Within LDA, AlPN$_2$ (space group No. 115) (using the AlBN$_2$ cell parameters) is found to have a density of states within about 0.2 eV of the Fermi level of 0.335 states/eV per atom.
Within optB86b-vdW, NiYNS (space group No. 166) is found to have a density of states within about 0.2 eV of the Fermi level of 0.562 states/eV per atom.